Simulation summary

According to r²SCAN on r²SCAN+rVV10 geometries, a surface Zn atom (bonded to 4 O, and to 2 O of the adsorbate; 1.2 Å below the adsorbate-free surface's top heavy atom) beside reacted acetylacetone (enol) (split into C5H7O2 (on Zn) and H (on O)) on wurtzite ZnO(101̄0) hydroxylated to 3.0 terminal and 3.0 bridging OH plus 3.0 adsorbed H₂O per nm² (coverage 0.75 per nm²) (remark: other products may be lower) has a ground-state Bader charge of Zn of 1.39 e and a Bader charge of Zn with the core hole (hole charge included) of 1.99 e.
At the DFT-r2SCAN level, the N_Se-Hᵢ complex in zinc(II) selenide (ZnSe) (charge 0) shows a Zn Bader charge averaged over 3 atoms located 2.2 Å from the center of the defect of 0.92 e, a net atomic charge from Bader analysis for one Zn atom 3.0 Å from the center of the defect of 0.76 e, a Se Bader charge averaged over 7 atoms located 3.9 Å from the center of the defect of -0.81 e and a Se Bader charge averaged over 3 atoms located 4.1 Å from the center of the defect of -0.82 e.